Simulation summary

mTASK run on Sr2CaSnTeSe3 [Pm] finished: direction-averaged hole mass mh (harmonic mean) = 0.649 m_e
PBEsol run on Ba6ZrSe6S2 [I4/mmm] finished: direction-averaged hole mass mh (harmonic mean) = 0.645 m_e, shear modulus (VRH average) = 22.27 GPa, modulus of elasticity (Hill average) = 56.22 GPa, highest phonon frequency at q = 0 for the cell used in the calculation = 242.9 cm^-1, excess enthalpy over a mechanical mixture of Fm-3m Ba6ZrS8 and Fm-3m Ba6ZrSe8 = 8.612 meV per atom, Voigt-Reuss-Hill Poisson ratio ν_VRH = 0.262
vdW-DF2 run on Ca3CdO4 [Pmmm] finished: direction-averaged hole mass mh (harmonic mean) = 1.194 m_e
PBEsol run on SrLiAuGeS2Se2 [P1] finished: direction-averaged hole mass mh (harmonic mean) = 0.434 m_e, shear modulus (VRH average) = 14.66 GPa, modulus of elasticity (Hill average) = 38.71 GPa, highest phonon frequency at q = 0 for the cell used in the calculation = 419.1 cm^-1, Voigt-Reuss-Hill Poisson ratio ν_VRH = 0.320, longitudinal sound speed in the polycrystalline material = 3.234 km s⁻¹